Computed values

tin on the gallium site with added hydrogen near the interface of a-Al2O3 on a-InGa3Zn2O8, 6.3 Å deep in a-InGa3Zn2O8, measured from interface 1
functional: r2SCAN meta-GGA
remark: one site in one model; a metastable level in HSE06; the glass itself may hold the carrier; the same calculation in HSE06 missed its lab check
defect level (+1/0) above E_V of a-InGa3Zn2O8: 1.37 eV

O-deficient site (V_O) with added H close to the a-HfO2/a-InGa3Zn2O8 interface, 1.4 Å deep in a-InGa3Zn2O8, measured from interface 1
functional: HISS
remark: one site in one model; the glass itself may hold the carrier; the passivant doesn't stay bonded at the defect; includes a wider rearrangement of the stack; its depth differs with its charge; the same calculation in HSE06 missed its lab check
defect level (+3/+1) above E_V of a-InGa3Zn2O8: 3.72 eV